{"compound": "methylated amorphous SiO2 with 2.8 × 10¹⁴ Si-CH3/cm² and 1.4 × 10¹⁴ OH/cm² (SiOCH model)", "system": "reaction [C2H3O2]* + Ru(EtCp)(dmpd) → dmpd* + [C2H3O2]Ru(EtCp) (Ru(EtCp)(dmpd) = (2,4-dimethylpentadienyl)(ethylcyclopentadienyl)ruthenium) at a full inhibitor layer of acetic acid (bound by AcOH + OH* → C2H3O2* + H2O; 0.7 per nm²), in-plane cell area 1.45 nm², pressure of the gas 10 Pa", "method": "transition-state theory on HSE06-D3(BJ)//r2SCAN+rVV10", "remark": "not checked against measurements; a higher saddle may lie on the way; from a constrained structure, not a true saddle; one patch of a glass that a learned potential made; the slab may have a lower form; with estimated vibrations", "log10 of the first-order rate constant for reaction of the adsorbed species, in s⁻¹, at 250 °C": -27.7}
{"compound": "gaseous Mo(EtCp)2H", "system": "name: bis(ethylcyclopentadienyl)hydridomolybdenum", "method": "ωB97M-V without VV10//ωB97X-D3(BJ)", "dipole moment [D]": 0.36}